First-principles data

Q: What does r2SCAN+rVV10 give for Bi(HSeO3)(SeO3) [Cc]?
A: The Bi-projected ⟨ω_ph⟩ is 96 cm^-1, the H-projected ⟨ω_ph⟩ is 1640 cm^-1, the Se-projected ⟨ω_ph⟩ is 249 cm^-1 and the O-projected ⟨ω_ph⟩ is 416 cm^-1.

Q: What does DFT (r2SCAN) give for CuNbTe2 [P21/m]?
A: The Cu-projected ⟨ω_ph⟩ is 140 cm^-1, the Nb-projected ⟨ω_ph⟩ is 168 cm^-1 and the Te-projected ⟨ω_ph⟩ is 127 cm^-1.